Crystal & Symmetry & System & Functional & Remark & Result & experiment \\
\hline
trigonal SrCd$_2$Sb$_2$ (strontium cadmium antimonide) & P-3m1, no. 164 & (01-11) surface & r2SCAN+rVV10 & - & ionization energy 3.99 eV & - \\
tetragonal Mo$_3$Mn$_2$C (molybdenum manganese carbide) & I4/mmm, no. 139 & - & r2SCAN+DMFT at 600 K with a fixed double counting & - & magnetic ions' share of the states at the poorer edge of the gap by DMFT, taken as 0 if there is no gap or a wide band sets it 0.00 % & - \\
FeRu2Pd & P-6m2 & - & r²SCAN & - & bulk modulus 235 GPa & - \\
tetragonal intermetallic Ni$_4$Pd$_5$Au$_3$ & P4/mmm, no. 123 & - & r²SCAN & the magnetic order is undecided & magnetic moment 0.33 μB per atom & - \\
Fe2Al3Si & Fd-3m & - & r²SCAN & - & magnetic moment 0.00 μB per atom & - \\
BaMnO3 & Pm-3m & - & r2SCAN+U & - & largest atomic moment 2.60 μB; magnetisation 0.00 T; lead of parallel spins over the best other order -25.4 meV per magnetic atom & BaMnO3 (hexagonal, P63/mmc): ordered moment 3 μB (for Mn, 1.8 K) \\
hexagonal Al$_3$BC$_3$ & P6$_3$/mmc, no. 194 & (0001) surface & r²SCAN & may be polar & surface energy 2.13 J/m² & - \\
monoclinic TiSi$_2$N$_4$ & C2/m, no. 12 & - & r²SCAN & - & volume 11.7 Å³ per atom & - \\
kesterite-type ZnCu$_2$GeS$_4$ & - & element: S & BSE on r2SCAN & - & depth of the S K edge's first peak under the conduction band by the Bethe-Salpeter equation 0.6 eV; linear dichroism of the S K edge 0.02 Mb & - \\
Ni3GaAs3 & R-3m & - & r2SCAN+rVV10 & - & density 7.85 g/cm³; energy above competing phases 253 meV/atom; cohesive energy 3.95 eV/atom; states at Fermi level 0.54 per eV per atom & - \\
rhombohedral ScGa$_2$N$_3$ (scandium gallium nitride) & R3m, no. 160 & - & r²SCAN & - & magnetic moment 0.00 μB per atom & - \\
trigonal intermetallic YPd$_3$Bi$_3$ & P3, no. 143 & - & r2SCAN+rVV10 & - & density 10.27 g/cm³; energy above competing phases 127 meV/atom; cohesive energy 4.12 eV/atom; states at Fermi level 0.33 per eV per atom & - \\
tetragonal Fe$_5$Si$_2$S & P4/mmm, no. 123 & - & r²SCAN & - & volume 11.7 Å³ per atom & - \\
triclinic Bi$_3$NiO$_6$ (bismuth nickel oxide) & P-1, no. 2 & - & r2SCAN+U+rVV10 & - & density 9.01 g/cm³; energy above competing phases 60 meV/atom & - \\
tetragonal intermetallic Ta$_5$Re$_2$Os$_8$Al$_5$ & I4/mmm, no. 139 & - & r²SCAN & - & volume 14.9 Å³ per atom & - \\
Cu8GeSi3O16 & P-4m2 & - & r2SCAN+U & - & density 5.30 g/cm³; energy above competing phases 45 meV/atom & - \\